β-Si₃N₄(0001) with surface group densities of 6.0 nm⁻² for NH₂ and 6.0 nm⁻² for NH, etch step (*N)2(*NH)HfF + HF(g) → (*N)2HfF2···*NH2 (HF adding across the Hf-N back bond (to *NH); Hf in place of the reacting Si atom; the site also has a dative bond to *NH), simulation box with 1.50 nm² in-plane area
functional: transition-state theory on HSE06-D3(BJ)//r²SCAN+rVV10 with a ωB97M-V cluster correction
remark: r2SCAN+rVV10 missed its lab check on barriers; this method's largest rise lies between other states
log10 of the rate constant of crossing the barrier in s⁻¹ (from the adsorbed state, 25 °C): 2.2
log10 of the rate constant of crossing the barrier in s⁻¹ (from the adsorbed state, 250 °C): 7.0
log10 of the rate constant of crossing the barrier in s⁻¹ (from the adsorbed state, 600 °C): 9.6

fluorinated α-Al2O3(0001), with 15.3 F per nm², ligand transfer F* + Al(CH3)3 → CH3* + AlF(CH3)2, which hands CH3 to a top Al atom (originally bonded to 3 O and 3 F; already with 1 CH3 in place of as many F), 1.37 nm² cell
functional: transition-state theory on ωB97M-V//r²SCAN+rVV10
remark: r2SCAN+rVV10 missed its lab check on barriers; a surface atom is also pulled from its site; other bonds change too; the products lie above the transition state
log10 of the rate constant of crossing the barrier in s⁻¹ (from the adsorbed state, 150 °C): -11.4
log10 of the rate constant of crossing the barrier in s⁻¹ (from the adsorbed state, 250 °C): -6.8
log10 of the rate constant of crossing the barrier in s⁻¹ (from the adsorbed state, 350 °C): -3.6